| Formula | Space group | System | Theory | Remark | Result | experimental value |
|---|---|---|---|---|---|---|
| W2CsS6 | Fd-3m | - | PW91 | doubtful | average DOS within approximately ±0.4 eV of the Fermi level 0.472 states/eV per atom | - |
| Ni2AuPtSi2 | P3m1 | - | PET-OMat-S (machine-learned potential) | - | Hill shear modulus 42.67 GPa; Young's modulus E in the Hill approximation 116.1 GPa; elastic constant C11 230.4 GPa; elastic constant C12 125.9 GPa; elastic constant C13 107.1 GPa; elastic constant C33 148.8 GPa | - |
| AlGa3As4 | Pmm2 | +2% biaxial strain in the (100) plane, other dimensions held | PBEsol | - | theoretical min. direct gap 0.381 eV | Ga0.75Al0.25As (alloy, F-43m): band gap 1.81 eV (film, 300 K, direct, reflectivity) |
| Co2NiB | Pnma | - | PBEsol | - | magnetic moment per atom 0.61 Bohr magnetons per atom | - |